ordered Mg0.5Zn0.5Se [I-42d, tetragonal], Mg 2p photoelectron line, reference: magnesium, in space group 194 / r2SCAN / binding energy from the valence band top: 49.34 eV / binding energy shift: -0.16 eV / initial state part of the shift: -1.44 eV / screening part of the shift: 1.28 eV
ordered GaSb0.75As0.25 [P-43m, cubic], Ga 2p3/2 photoelectron line / HSE06 / binding energy from the valence band top: 1113.93 eV
MgRbS3Sm [P2_1/m, monoclinic], Mg 2p photoelectron line, reference: magnesium, in space group 194 / r2SCAN / binding energy from the valence band top: 49.11 eV / binding energy shift: -0.39 eV / initial state part of the shift: -1.94 eV / screening part of the shift: 1.55 eV
orthorhombic aluminium molybdate, Al 2p3/2 photoelectron line / HSE06 / binding energy from the valence band top: 70.89 eV
TaV2O6 [Amm2], V 2p3/2 core level / r2SCAN+U / binding energy from the valence band top: 514.99 eV
BaGe4O9 [P321], Ge 3d5/2 core level / HSE06 / binding energy from the valence band top: 28.25 eV
In4Te3 (tetraindium tritelluride) [Pnnm, orthorhombic], In 3d photoelectron line, reference: indium, in space group 139 / r2SCAN / binding energy from the valence band top: 444.32 eV / binding energy shift: 0.42 eV / initial state part of the shift: -0.05 eV / screening part of the shift: 0.47 eV
ordered Sn0.75Ge0.25Te [R3m, rhombohedral], Ge 3d photoelectron line, reference: germanium, in space group 227 / r2SCAN / binding energy from the valence band top: 30.10 eV / binding energy shift: 0.74 eV / initial state part of the shift: 0.81 eV / screening part of the shift: -0.07 eV
scheelite-type calcium molybdenum oxide [I4_1/a, tetragonal], Mo 3d5/2 photoelectron line / HSE06 / binding energy from the valence band top: 228.45 eV
ordered In0.25Ga0.75Sb [P-43m, cubic], In 3d5/2 photoelectron line / HSE06 / binding energy from the valence band top: 441.50 eV
ordered W0.5Mo0.5Se2 [P-6m2, hexagonal], Se 3d photoelectron line, reference: 2H-NbSe2, in space group 194 / r2SCAN / binding energy from the valence band top: 54.10 eV / binding energy shift: 1.00 eV / initial state part of the shift: 0.64 eV / screening part of the shift: 0.37 eV
1T-PtS2 [P-3m1], Pt 4f core level, reference: platinum, in space group 225 / r2SCAN / binding energy from the valence band top: 73.18 eV / binding energy shift: 2.11 eV / initial state part of the shift: 1.08 eV / screening part of the shift: 1.03 eV
ordered GeTe0.5Se0.5 [R-3m, rhombohedral], Se 3d5/2 photoelectron line / HSE06 / binding energy from the valence band top: 53.35 eV
ordered Ga0.5Al0.5P [R3m, rhombohedral], Al 2p3/2 photoelectron line / HSE06 / binding energy from the valence band top: 72.44 eV
ZnInAsTe [R3m], Zn 2p core level, reference: zinc, in space group 194 / r2SCAN / binding energy from the valence band top: 1021.54 eV / binding energy shift: -0.26 eV / initial state part of the shift: -1.04 eV / screening part of the shift: 0.79 eV
palmierite-type Ba3Nb2O8 [R-3m], Ba 3d5/2 core level / HSE06 / binding energy from the valence band top: 772.93 eV